Calculated properties

r2SCAN with HSE06 band edges gives the Si(110)/ZrSi2 interface, with segregated Sb (remark: this method failed its lab check) a Schottky barrier height for electrons of 0.35 eV and a Schottky barrier height for holes of 0.77 eV. r2SCAN+rVV10 predicts that Ta3AlC2(0001) grown on Ti2AlN(0001) has an ideal work of separation (W_sep) of 6.08 J/m², a closest atomic contact across the interface of 2.97 Å and a contact potential of 0.26 eV. r2SCAN+rVV10 gives I4/mmm Ba2SnO4(001) on P-4m2 InGaSb2(001) [zincblende (100)] an ideal work of separation (W_sep) of 0.64 J/m², a closest atomic contact across the interface of 1.82 Å and an interfacial dipole energy of -2.56 eV. HSE06 with spin–orbit coupling predicts that the junction between In0.125Ga0.875Sb and Al0.875Ga0.125Sb, strained to GaSb (001) has a barrier height for electrons going from In0.125Ga0.875Sb to Al0.875Ga0.125Sb of 0.511 eV, a barrier height for holes going from In0.125Ga0.875Sb to Al0.875Ga0.125Sb of 0.430 eV, a calculated band gap Eg of In0.125Ga0.875Sb of 0.453 eV and a calculated band gap Eg of Al0.875Ga0.125Sb of 1.394 eV.